Calculated properties

HSE06 run on diamond cubic Si [Fd-3m], In on Si's site next to Sn on Si's site, charge 0, spin 1/2, about C3v symmetry, nucleus: Si with 3 Si at 2.33 to 2.35 Å and 1 In at 2.51 Å, 4.14 Å from the atom with the most spin, mean of 3 alike (remark: the isotropic part lacks core polarization) finished: ²⁹Si A-tensor principal component of least magnitude = 3.09 MHz, ²⁹Si A-tensor principal component of second-largest magnitude = 3.68 MHz, largest-magnitude principal component of A(²⁹Si) = -8.14 MHz